Simulation summary

- InBi, (100) film, about 12 Å thick, with P for the outermost Bi: DFT-LDA (remark: doubtful) N(E) within ~0.2 eV of E_F 0.236 states/eV per atom